Calculated properties

Q: What does LDA give for Ag4Si2SeSTe4 (Cm, monoclinic) (remark: doubtful: it includes the strain energy of another functional's geometry)?
A: The mixing energy relative to Ag2SiSeTe2 and Ag2SiSTe2 in the Cmc21 structure is 0.604 meV/atom.